Simulation summary

The (100) surface of zirconium molybdenum germanide (Zr2MoGe2) (P4/mbm, tetragonal) (slab thickness = 6.8 Å) was studied in HSE06, where its calculated Eg equals 0.00 eV.
Within LDA, Sn2CdPbSe3S (Cm, monoclinic) (remark: doubtful: the cell and its end members may not have kept one structure) is found to have an E_mix (ref. PbCdSn2Se4 and PbCdSn2S4, both C2/m) of 2.899 meV atom⁻¹.